First-principles data

With revTPSS, we obtain for ZrSSe [Pnma] (remark: doubtful: it includes the strain energy of another functional's geometry) a ΔE$_{f}$ of -1.44 eV per atom.
With PET-OMat-S (machine-learned potential), we obtain for SnSr$_{2}$P$_{2}$ [Cmc2$_{1}$] a ΔE$_{f}$ of -0.82 eV per atom.
Calculations on Mo$_{3}$WNbTa [P2$_{1}$/m] with r2SCAN+SOC (remark: doubtful: it includes the strain energy of another functional's geometry) yield a ΔE$_{f}$ of -0.10 eV per atom.
With PET-OMat-S (machine-learned potential), we obtain for SnNiY [P$\bar{6}$2m] a ΔE$_{f}$ of -0.68 eV per atom.
Calculations on CaLaPd4Ga2 [P-6m2] with r2SCAN meta-GGA yield a ΔE$_{f}$ of -0.81 eV per atom.
Calculations on MgS [P4$_{2}$/mnm] with HSE06 hybrid DFT yield a ΔE$_{f}$ of -1.53 eV per atom. In experiments on MgS (rock salt, Fm-3m), the formation enthalpy is -346 kJ/mol.
Calculations on A15 Zr3Au [Pm-3n] with DFT-LDA (remark: doubtful: it includes the strain energy of another functional's geometry) yield a ΔE$_{f}$ of -0.39 eV per atom.
Calculations on Ag$_{2}$RhF$_{8}$ [C2/m] with r2SCAN meta-GGA (remark: doubtful: it relaxed to a cell whose proportions differ from the given one's by over 8%) yield a ΔE$_{f}$ of -1.47 eV per atom.
Calculations on KZnP [P-6m2] with r2SCAN meta-GGA yield a ΔE$_{f}$ of -0.58 eV per atom.
Calculations on CoVO4 [C2/m] with DFT (PBEsol) yield a ΔE$_{f}$ of -1.83 eV per atom.
Calculations on ZrHfSe$_{4}$I$_{4}$ [P1] with BEEF-vdW yield a ΔE$_{f}$ of -0.98 eV per atom.
With DFT (PBEsol), we obtain for MgCdSn8Te10 [P4/m] a ΔE$_{f}$ of -0.33 eV per atom.
With PET-OMAD-S (machine-learned potential), we obtain for ZnHgSeTe [C2] a ΔE$_{f}$ of -0.33 eV per atom.
Calculations on Au$_{3}$InSbBi [P2$_{1}$/m] with r2SCAN meta-GGA (remark: doubtful: it includes the strain energy of another functional's geometry) yield a ΔE$_{f}$ of -0.04 eV per atom.
Calculations on AlZnSc$_{2}$ [P4/mmm] with mBEEF (remark: doubtful: it includes the strain energy of another functional's geometry) yield a ΔE$_{f}$ of -0.45 eV per atom.
With r2SCAN meta-GGA, we obtain for SrGeN$_{2}$ [P2$_{1}$/c] a ΔE$_{f}$ of -0.71 eV per atom.
Calculations on Hf$_{4}$TeS$_{3}$H$_{4}$Br$_{4}$ [R3m] with r2SCAN+D3(BJ) yield a ΔE$_{f}$ of -1.38 eV per atom.
Calculations on Au$_{2}$ScY$_{2}$ [P4/mbm] with DFT (PBEsol) yield a ΔE$_{f}$ of -0.70 eV per atom.
With rVV10, we obtain for a two-dimensional (2D) nanosheet of Ge$_{4}$SSe$_{3}$ [P2$_{1}$/m] (number of layers: 1) a ΔE$_{f}$ of -0.17 eV per atom.
With PET-MAD-S 1.6 (machine-learned potential), we obtain for a two-dimensional (2D) nanosheet of SnTi$_{2}$ZrSe$_{8}$ [P2/m] (number of layers: 1) (remark: doubtful: it includes the strain energy of another functional's geometry) a ΔE$_{f}$ of -1.09 eV per atom.
Calculations on Zn$_{2}$AgPt$_{2}$ [P4/mbm] with r2SCAN+SOC (remark: doubtful: it includes the strain energy of another functional's geometry) yield a ΔE$_{f}$ of -0.39 eV per atom.
Calculations on Na$_{2}$RbCsSeS [Imm2] with BLYP (remark: doubtful: it includes the strain energy of another functional's geometry) yield a ΔE$_{f}$ of -1.30 eV per atom.
Calculations on GaZnTiHf [I$\bar{4}$m2] with r2SCAN+SOC yield a ΔE$_{f}$ of -0.36 eV per atom.
With r2SCAN meta-GGA, we obtain for InIr$_{4}$Y$_{5}$ [P4/mmm] a ΔE$_{f}$ of -0.84 eV per atom.